Computed values

Calculations on Co at the coincidence boundary between Mo (110) and hexagonal wurtzite AlN (0001̄) terminated by N (one solute atom per 0.84 nm², matched at 6:5 surface cells, rotated by 19.5°, AlN strained by 1.4% and -0.6%) with DFT (r2SCAN) (remark: not checked against measurements; an idealized interface, with no sites tried inside the AlN; includes a transfer of charge that parted faces wouldn't have) yield a ΔE_seg (free surface) for a solute moving from a bulk Mo substitutional site onto the AlN fracture surface, negative if bound of -1.78 eV.
Calculations on gallium at the coincidence-lattice interface between Mo(110) and bcc Ta(110) (one solute atom per 0.63 nm², matched at 9:8 surface cells, rotated by 19.5°, Ta strained by 1.1% and 1.1%) with DFT (r2SCAN) (remark: not checked against measurements; an idealized interface, with no sites tried inside the Ta; an atom of the conductor has entered the other material) yield a surface segregation energy, substitutional solute in bulk Mo to the Mo fracture surface, negative if bound of -1.69 eV.
With DFT (r2SCAN), we obtain for La at the coincidence interface of Mo(110) with Al-terminated α-Al2O3(0001) (one solute atom per 0.77 nm², matched at 11:4 surface cells, rotated by 7.1°, Al2O3 strained by 2.4% and -3.9%) (remark: not checked against measurements; an idealized interface, with no sites tried inside the Al2O3; the cell's two interfaces act on each other across the thin layer; a lower, rearranged form isn't counted) a surface segregation energy, substitutional solute in bulk Mo to the Mo fracture surface, negative if bound of -5.60 eV.
Calculations on iron at the Σ5 (210)[001] symmetric tilt grain boundary in bcc molybdenum (one solute atom per 0.89 nm²) with DFT (r2SCAN) (remark: not checked against measurements) yield a free-surface segregation energy, ΔE_seg^FS, relative to substitutional solute in bulk Mo, with the solute where cleavage leaves it (negative = segregation favored) of -0.94 eV.